## NbMoN2 (P-6m2)
DFT (PBE) results
D(E) averaged from about 0.2 eV below to about 0.2 eV above EF: 0.458 states/eV per atom
mean magnitude of the group velocity on the Fermi surface: 4.786 10⁵ m/s

## CuGaOSe (P3m1), on the lattice of CuGaOTe
PBE+U results
D(E) averaged from about 0.2 eV below to about 0.2 eV above EF: 0.388 states/eV per atom

## Sr2HfNbO6 (P4/mmm)
DFT (PBE) results
D(E) averaged from about 0.2 eV below to about 0.2 eV above EF: 0.264 states/eV per atom

## LiGaHf2O6 (P4/mmm)
r2SCAN meta-GGA results
D(E) averaged from about 0.2 eV below to about 0.2 eV above EF: 0.476 states/eV per atom

## ordered W0.5Mo0.5O3 (P4/mmm)
DFT-LDA results
remark: doubtful
D(E) averaged from about 0.2 eV below to about 0.2 eV above EF: 0.096 states/eV per atom

## Cu5AuSn2 (Amm2)
DFT-LDA results
D(E) averaged from about 0.2 eV below to about 0.2 eV above EF: 0.257 states/eV per atom

## Na2AgSn (P63/mmc), +2.25% uniaxial strain along [0001], other dimensions held
PBE+D3(BJ) results
D(E) averaged from about 0.2 eV below to about 0.2 eV above EF: 0.542 states/eV per atom
strain energy: 3.715 meV/atom
uniaxial normal stress (compression negative): 0.617 GPa

## PtIn2 (Fm-3m)
RPBE results
D(E) averaged from about 0.2 eV below to about 0.2 eV above EF: 0.408 states/eV per atom
mean magnitude of the group velocity on the Fermi surface: 10.80 10⁵ m/s

## La2CuTiSe6 (Fm-3m)
RPBE results
D(E) averaged from about 0.2 eV below to about 0.2 eV above EF: 0.341 states/eV per atom

## Ba2MnNiO6 (P4/mmm)
revPBE results
D(E) averaged from about 0.2 eV below to about 0.2 eV above EF: 0.981 states/eV per atom
spin polarisation in the vicinity of the Fermi level: -1.81 %
highest spin moment of any atom: 2.447 Bohr magnetons

## ZrHfSiGe (Pmm2)
DFT (PBE) results
D(E) averaged from about 0.2 eV below to about 0.2 eV above EF: 0.417 states/eV per atom

## CoAs2 (Pnnm)
WC results
D(E) averaged from about 0.2 eV below to about 0.2 eV above EF: 0.342 states/eV per atom

## TiBiFe2O6 (R3)
revPBE results
D(E) averaged from about 0.2 eV below to about 0.2 eV above EF: 0.727 states/eV per atom
spin polarisation in the vicinity of the Fermi level: 23.56 %
highest spin moment of any atom: 3.455 Bohr magnetons

## Pt2NiPdGe2Si2 (Pm)
DFT (PBE) results
D(E) averaged from about 0.2 eV below to about 0.2 eV above EF: 0.293 states/eV per atom

## VNiSi (F-43m)
r2SCAN meta-GGA results
D(E) averaged from about 0.2 eV below to about 0.2 eV above EF: 1.097 states/eV per atom
mean magnitude of the group velocity on the Fermi surface: 1.551 10⁵ m/s
spin polarisation in the vicinity of the Fermi level: 95.02 %
highest spin moment of any atom: 0.943 Bohr magnetons

## Sc3SnC (Pm-3m)
DFT (PBE) results
D(E) averaged from about 0.2 eV below to about 0.2 eV above EF: 0.506 states/eV per atom
modulus of rigidity (Hill average): 81.57 GPa
VRH-averaged elastic modulus E: 193.1 GPa
single-crystal elastic constant C11: 222.5 GPa
single-crystal elastic constant C12: 41.44 GPa
single-crystal elastic constant C44: 76.10 GPa